Computed values

Calculations on ordered Cd0.8Zn0.2Se in #160 with r2SCAN+rVV10 yield a lattice thermal conductivity along a at 300 K by the Boltzmann equation in r2SCAN of 4.10 W/(m K), a lattice thermal conductivity along b at 300 K by the Boltzmann equation in r2SCAN of 4.10 W/(m K), a lattice thermal conductivity along c at 300 K by the Boltzmann equation in r2SCAN of 3.70 W/(m K), a free path beyond which half of the heat is carried at 300 K by the Boltzmann equation in r2SCAN of 87.7 nm, a mean lattice thermal conductivity with one isotope of each element at 300 K by the Boltzmann equation in r2SCAN of 4.03 W/(m K) and a share of the heat-carrying phonons' scattering that is by four-phonon collisions at 300 K by the Boltzmann equation in r2SCAN of 32.8 %.
Calculations on Pd5Se8 in #216 with r2SCAN yield a net magnetic moment of 0.0 μB per atom.
Calculations on a Mn2Fe3Al3(112) slab in #71 with r2SCAN yield a work function of 4.2 eV.
Calculations on ZnCrF5 in #2 with r2SCAN+U (remark: the magnetic order is undecided) yield a largest atomic moment of 2.40 μB, a magnetisation of 0.41 T and a lead of parallel spins over the best other order of 0.0 meV per magnetic atom.
Calculations on the (010) surface of Y6RuSe5 in C2/m with r2SCAN yield a surface energy of 0.8 J/m².
Calculations on a BaWN3(110) slab in #12 with r2SCAN yield a surface energy of 0.7 J/m².
Calculations on ZnAlAsS in Pca21 (start: r²SCAN) with GW (G0W0@r2SCAN) yield a theoretical band gap of 3.3 eV.
Calculations on (CH9N6)(C2H3O2N6) in #2 with the Bethe-Salpeter equation (on r2SCAN's bands) yield a binding energy of the lowest singlet exciton by the Bethe-Salpeter equation of 2.941 eV, a height of the lowest singlet exciton above the lowest triplet of 408.4 meV, a best-polarised oscillator strength of the first bright exciton of 8.9 per nm³, a total oscillator strength of the first bright exciton of 2.95 per nm³, a separation of the lowest singlet from the first that isn't dark of 1327 meV and a height of the first bright exciton above the lowest singlet of 1327 meV.